According to HSE06, the (111) surface of YTi2O5 (space group Pmmn) (ending in O over O, O and TiO, from the bulk band edges) has an ionization potential of 3.3 eV.